When LaSi2TaO8 [I-4m2, #119] is calculated with PW91, the me* is 2.18 mₑ. We ran LAK on the gold rhenium oxide AuReO4 [I4_1/a, #88] and found that its me* is 0.63 mₑ.